Simulation summary

Crystal	System	Functional	Intragrain lattice thermal conductivity along a for a grain size of 100 nm [W/m·K]	b-axis lattice thermal conductivity of a single 100 nm grain [W/m·K]	Intragrain lattice thermal conductivity along c for a grain size of 100 nm [W/m·K]
gamma-cobalt metavanadate	at 300 K	r2SCAN+U	3.7	3.4	3.6